First-principles data

InGaZnO$_{4}$ with an amorphous structure, O atom (neighbours Ga at 1.81 Å (which has 4 O), Zn at 1.93 Å (4 O), Zn at 2.00 Å (4 O)), quenched, defect-free, sample ID 7, 1 eV broadening applied, energy calibrant: measured ZnO peak
functional: r2SCAN with a full core hole
remark: such values missed their lab check; a learned potential made the glass
oxygen K-edge photoabsorption onset (defined by σ reaching 0.25 Mb): 532.22 eV
O K-edge XAS centroid (528–548 eV): 538.61 eV
1st peak energy in O K-XANES (of 2 peaks): 534.4 eV
O K-edge XAS peak position (peak 2 of 2): 545.3 eV

amorphous In-Ga oxide (In:Ga = 3:1), O atom (neighbours In at 2.11 Å (which has 5 O), In at 2.12 Å (6 O), In at 2.21 Å (6 O), In at 2.45 Å (6 O)), defect-free, quenched sample 2, 1 eV broadening, energy scale calibrated to ZnO's measured peak
functional: LAK with a full core hole on r2SCAN geometries
remark: such values missed their lab check; a learned potential made the glass
oxygen K-edge photoabsorption onset (defined by σ reaching 0.25 Mb): 531.38 eV
O K-edge XAS centroid (528–548 eV): 538.13 eV
1st peak energy in O K-XANES (of 2 peaks): 533.1 eV
O K-edge XAS peak position (peak 2 of 2): 539.2 eV

amorphous oxide with a metal composition of In:Ga:Zn = 1:1:2, O atom (of a hydroxyl; neighbours Ga at 1.88 Å (which has 4 O), Zn at 2.04 Å (4 O); H at 0.981 Å; 0.98 Å from the defect) at interstitial H (charge +1; as a hydroxyl; nearest metals Ga at 2.3 Å, Zn at 2.4 Å, Ga at 2.7 Å, Zn at 2.9 Å and Ga at 3.6 Å), smeared by 1 eV, energy axis anchored to the peak position measured for ZnO
functional: r2SCAN with half a core hole
remark: such values missed their lab check; a learned potential made the glass
oxygen K-edge photoabsorption onset (defined by σ reaching 0.25 Mb): 534.08 eV
O K-edge XAS centroid (528–548 eV): 540.09 eV
1st peak energy in O K-XANES (of 2 peaks): 539.9 eV
O K-edge XAS peak position (peak 2 of 2): 546.9 eV

amorphous In-Ga-Zn oxide (In:Ga:Zn = 4:1:1), O atom (neighbours Ga at 1.79 Å (which has 4 O), In at 2.09 Å (5 O), In at 2.10 Å (6 O)), defect-free, quenched sample 2, 1 eV broadening, energy scale calibrated to ZnO's measured peak
functional: r2SCAN with a full core hole
remark: such values missed their lab check; a learned potential made the glass
oxygen K-edge photoabsorption onset (defined by σ reaching 0.25 Mb): 532.15 eV
O K-edge XAS centroid (528–548 eV): 538.85 eV
1st peak energy in O K-XANES (of 3 peaks): 534.0 eV
O K-edge XAS peak position (peak 2 of 3): 539.1 eV
energy position of peak 3 of 3 in the O K-edge absorption spectrum: 544.2 eV

amorphous oxide with a metal composition of In:Ga:Zn = 3:1:1, O atom (of a hydroxyl; neighbours Zn at 2.11 Å (which has 4 O), In at 2.26 Å (6 O), In at 2.28 Å (5 O); H at 0.977 Å; 0.98 Å from the defect) at interstitial H (charge +1; as a hydroxyl; nearest metals In at 2.6 Å, In at 2.7 Å, Zn at 2.9 Å, In at 2.9 Å and In at 3.1 Å), smeared by 1 eV, energy axis anchored to the peak position measured for ZnO
functional: LAK with a full core hole on r2SCAN geometries
remark: such values missed their lab check; a learned potential made the glass
oxygen K-edge photoabsorption onset (defined by σ reaching 0.25 Mb): 533.26 eV
O K-edge XAS centroid (528–548 eV): 539.24 eV
1st peak energy in O K-XANES (of 4 peaks): 535.1 eV
O K-edge XAS peak position (peak 2 of 4): 538.2 eV
energy position of peak 3 of 4 in the O K-edge absorption spectrum: 542.3 eV
O K-edge NEXAFS peak position (4th of 4): 546.8 eV

In$_{2}$O$_{3}$ with an amorphous structure, O atom (of a hydroxyl; neighbours In at 2.27 Å (which has 6 O), In at 2.33 Å (6 O); H at 0.978 Å; 0.98 Å from the defect) at interstitial H (charge +1; as a hydroxyl; nearest metals In at 2.6 Å, In at 2.8 Å, In at 2.9 Å, In at 3.2 Å and In at 3.3 Å), smeared by 1 eV, energy axis anchored to the peak position measured for ZnO
functional: r2SCAN with a full core hole
remark: such values missed their lab check; a learned potential made the glass
oxygen K-edge photoabsorption onset (defined by σ reaching 0.25 Mb): 532.96 eV
O K-edge XAS centroid (528–548 eV): 538.42 eV
1st peak energy in O K-XANES (of 2 peaks): 535.6 eV
O K-edge XAS peak position (peak 2 of 2): 538.9 eV

amorphous oxide with a metal composition of In:Ga:Zn = 2:1:2, O atom (neighbours Zn at 1.93 Å (which has 4 O), In at 2.09 Å (5 O), In at 2.14 Å (6 O); 2.01 Å from the defect) at an O vacancy (charge +2; the missing O was bonded to 2 In and 2 Zn; nearest metals Zn at 1.8 Å, In at 2.3 Å, Zn at 2.9 Å, In at 2.9 Å and Zn at 3.2 Å), smeared by 1 eV, energy axis anchored to the peak position measured for ZnO
functional: LAK with a full core hole on r2SCAN geometries
remark: such values missed their lab check; a learned potential made the glass
oxygen K-edge photoabsorption onset (defined by σ reaching 0.25 Mb): 530.81 eV
O K-edge XAS centroid (528–548 eV): 538.20 eV
1st peak energy in O K-XANES (of 6 peaks): 531.8 eV
O K-edge XAS peak position (peak 2 of 6): 533.8 eV
energy position of peak 3 of 6 in the O K-edge absorption spectrum: 537.5 eV
O K-edge NEXAFS peak position (4th of 6): 539.2 eV

amorphous In-Ga-Zn oxide (In:Ga:Zn = 10:1:1), O atom (neighbours Ga at 1.87 Å (which has 4 O), In at 2.11 Å (4 O), In at 2.15 Å (5 O); 2.5 Å from the defect) at an O vacancy (charge 0; the missing O was bonded to 3 In; nearest metals In at 1.8 Å, In at 2.3 Å, In at 2.3 Å, In at 3.1 Å and In at 3.6 Å), 1 eV broadening, energy scale calibrated to ZnO's measured peak
functional: r2SCAN with half a core hole
remark: such values missed their lab check; a learned potential made the glass; it may ionize in a larger cell
oxygen K-edge photoabsorption onset (defined by σ reaching 0.25 Mb): 531.07 eV
O K-edge XAS centroid (528–548 eV): 538.46 eV
1st peak energy in O K-XANES (of 3 peaks): 534.4 eV
O K-edge XAS peak position (peak 2 of 3): 537.3 eV
energy position of peak 3 of 3 in the O K-edge absorption spectrum: 544.7 eV

amorphous oxide with a metal composition of In:Ga:Zn = 4:2:3, O atom (neighbours Zn at 2.06 Å (which has 4 O), In at 2.14 Å (6 O), In at 2.15 Å (6 O), In at 2.20 Å (5 O)), quenched, defect-free, sample ID 1, 1 eV broadening applied, energy calibrant: measured ZnO peak
functional: r2SCAN with a full core hole
remark: such values missed their lab check; a learned potential made the glass
oxygen K-edge photoabsorption onset (defined by σ reaching 0.25 Mb): 531.67 eV
O K-edge XAS centroid (528–548 eV): 538.49 eV
1st peak energy in O K-XANES (of 4 peaks): 533.3 eV
O K-edge XAS peak position (peak 2 of 4): 536.1 eV
energy position of peak 3 of 4 in the O K-edge absorption spectrum: 538.3 eV
O K-edge NEXAFS peak position (4th of 4): 544.4 eV

amorphous oxide with a metal composition of In:Ga:Zn = 1:3:2, O atom (neighbours Ga at 1.87 Å (which has 4 O), Ga at 1.91 Å (4 O), Zn at 2.04 Å (4 O)), quenched, defect-free, sample ID 2, 1 eV broadening applied, energy calibrant: measured ZnO peak
functional: LAK with a full core hole on r2SCAN geometries
remark: such values missed their lab check; a learned potential made the glass
oxygen K-edge photoabsorption onset (defined by σ reaching 0.25 Mb): 532.58 eV
O K-edge XAS centroid (528–548 eV): 538.33 eV
1st peak energy in O K-XANES (of 3 peaks): 534.8 eV
O K-edge XAS peak position (peak 2 of 3): 538.0 eV
energy position of peak 3 of 3 in the O K-edge absorption spectrum: 543.6 eV

amorphous oxide with a metal composition of In:Ga:Zn = 3:1:2, O atom (neighbours Ga at 1.86 Å (which has 5 O), Zn at 1.96 Å (4 O), In at 2.08 Å (6 O); 2.16 Å from the defect) at an O vacancy (charge +2; the missing O was bonded to 2 In and 1 Ga; nearest metals In at 2.2 Å, In at 2.5 Å, Ga at 3.0 Å, Ga at 3.1 Å and In at 3.3 Å), smeared by 1 eV, energy axis anchored to the peak position measured for ZnO
functional: r2SCAN with a full core hole
remark: such values missed their lab check; a learned potential made the glass; includes a lasting rearrangement of the glass
oxygen K-edge photoabsorption onset (defined by σ reaching 0.25 Mb): 531.78 eV
O K-edge XAS centroid (528–548 eV): 538.32 eV
1st peak energy in O K-XANES (of 2 peaks): 534.5 eV
O K-edge XAS peak position (peak 2 of 2): 539.1 eV

amorphous oxide with a metal composition of In:Ga:Zn = 2:1:1, O atom (neighbours Zn at 1.95 Å (which has 4 O), Zn at 2.01 Å (4 O), In at 2.04 Å (4 O), Zn at 2.34 Å (5 O); 3.06 Å from the defect) at an O vacancy (charge 0; the missing O was bonded to 3 In and 1 Zn; nearest metals Zn at 1.7 Å, In at 2.1 Å, In at 2.1 Å, In at 2.6 Å and In at 3.5 Å), smeared by 1 eV, energy axis anchored to the peak position measured for ZnO
functional: r2SCAN with a full core hole
remark: such values missed their lab check; a learned potential made the glass
oxygen K-edge photoabsorption onset (defined by σ reaching 0.25 Mb): 531.27 eV
O K-edge XAS centroid (528–548 eV): 538.32 eV
1st peak energy in O K-XANES (of 3 peaks): 534.6 eV
O K-edge XAS peak position (peak 2 of 3): 537.5 eV
energy position of peak 3 of 3 in the O K-edge absorption spectrum: 540.2 eV

a-In-Ga-O (cation ratio In:Ga = 1:1), O atom (of a hydroxyl; neighbours Ga at 1.86 Å (which has 4 O), In at 2.14 Å (5 O); H at 1.038 Å; 1.04 Å from the defect) at interstitial H (charge +1; as a hydroxyl; nearest metals Ga at 2.4 Å, In at 2.7 Å, Ga at 2.8 Å, In at 2.9 Å and In at 3.1 Å), smeared by 1 eV, energy axis anchored to the peak position measured for ZnO
functional: r2SCAN with half a core hole
remark: such values missed their lab check; a learned potential made the glass; includes a lasting rearrangement of the glass
oxygen K-edge photoabsorption onset (defined by σ reaching 0.25 Mb): 532.80 eV
O K-edge XAS centroid (528–548 eV): 540.45 eV
1st peak energy in O K-XANES (of 2 peaks): 538.3 eV
O K-edge XAS peak position (peak 2 of 2): 541.8 eV

amorphous oxide with a metal composition of In:Ga:Zn = 5:1:3, O atom (neighbours Zn at 2.00 Å (which has 4 O), In at 2.17 Å (6 O), In at 2.17 Å (5 O), In at 2.20 Å (5 O); 2.75 Å from the defect) at an O vacancy (charge +2; the missing O was bonded to 3 In and 1 Zn; nearest metals In at 2.3 Å, In at 2.3 Å, Zn at 2.6 Å, In at 2.6 Å and In at 3.7 Å), smeared by 1 eV, energy axis anchored to the peak position measured for ZnO
functional: r2SCAN with half a core hole
remark: such values missed their lab check; a learned potential made the glass
oxygen K-edge photoabsorption onset (defined by σ reaching 0.25 Mb): 530.84 eV
O K-edge XAS centroid (528–548 eV): 538.62 eV
1st peak energy in O K-XANES (of 3 peaks): 532.7 eV
O K-edge XAS peak position (peak 2 of 3): 537.2 eV
energy position of peak 3 of 3 in the O K-edge absorption spectrum: 541.7 eV